Simulation summary

AuPt3 (space group No. 166) by r²SCAN → formation energy 0.03 eV/atom
In10Si2O19 (space group No. 6) by r²SCAN → formation energy -1.88 eV/atom
V5Se4 (space group No. 87) by GGA-PBEsol → formation energy -0.71 eV/atom
AgBiS (space group Pnma) by r²SCAN → formation energy -0.10 eV/atom